Calculated properties

r2SCAN+rVV10 gives the Cu2O(100) surface (Cmcm, orthorhombic) (t_film = 11.0 Å) a VBM depth below vacuum of 5.30 eV. In the lab, Cu2O (Pn-3m) shows an ionisation energy of 5.15 eV (photoemission threshold).